Calculated properties

| Compound | Theory | Remark | Result | measured |
|---|---|---|---|---|
| Pna21 BiInO3(010) on Fd-3m MgRh2O4(110) | r2SCAN+rVV10 with HSE06 band edges | - | conduction band discontinuity ΔEc (positive if higher in BiInO₃) -0.21 eV | - |
| orthorhombic Bi₂SiO₅(100)/cubic ZnS(100) stack | r2SCAN+rVV10 with HSE06 band edges | this method missed its lab check | conduction band discontinuity ΔEc (positive if higher in Bi₂SiO₅) -1.33 eV | - |
| tetragonal CuGaSe₂(110)/cubic SiGe(110) stack | r2SCAN+rVV10 with dielectric-dependent hybrid r2SCAN band edges | not checked against measurements | conduction band discontinuity ΔEc (positive if higher in CuGaSe₂) -0.29 eV | - |
| tetragonal BiOCl(001)/rhombohedral BaTiO₃(112̄0) stack | r2SCAN+rVV10 with HSE06 band edges | this method missed its lab check | conduction band discontinuity ΔEc (positive if higher in BiOCl) -1.27 eV | - |
| cubic Sc₂O₃(100)/tetragonal CaO₂(001) stack | r2SCAN+rVV10 with HSE06 band edges | this method missed its lab check | conduction band discontinuity ΔEc (positive if higher in Sc₂O₃) 0.75 eV | - |
| cubic Ca₃SnO(110)/α-BiNbO₄(110) stack | r2SCAN+rVV10 with HSE06 band edges | this method missed its lab check | conduction band discontinuity ΔEc (positive if higher in Ca₃SnO) -0.61 eV | - |
| cubic PbS(100)/orthorhombic Sb₂Se₃(100) stack | r2SCAN+rVV10 with HSE06 band edges | this method missed its lab check | conduction band discontinuity ΔEc (positive if higher in PbS) 0.02 eV | - |
| orthorhombic Sb₂S₃(100)/rhombohedral Bi₂GeTe₄(0001) stack | r2SCAN+rVV10 with HSE06 band edges | this method missed its lab check | conduction band discontinuity ΔEc (positive if higher in Sb₂S₃) 1.10 eV | - |
| cubic Ge(110)/cubic GaP(110) stack | r2SCAN+rVV10 | this method missed its lab check | conduction band discontinuity ΔEc (positive if higher in Ge) -0.42 eV | the interface of Ge with GaP: conduction band offset = 0.77 eV (in size, (110) face, amorphous Ge on GaP(110), photoemission) |
| Pbca HfO2(001) on I23 Bi12SiO20(100) | r2SCAN+rVV10 with HSE06 band edges | this method missed its lab check | conduction band discontinuity ΔEc (positive if higher in HfO₂) 1.53 eV | - |
| Pna21 BiInO3(100) on Pm-3m KZnF3(110) | r2SCAN+rVV10 with HSE06 band edges | - | conduction band discontinuity ΔEc (positive if higher in BiInO₃) -0.88 eV | - |
| cubic MgSe(100)/orthorhombic PbBr₂(001) stack | r2SCAN+rVV10 with HSE06 band edges | this method missed its lab check | conduction band discontinuity ΔEc (positive if higher in MgSe) 0.64 eV | - |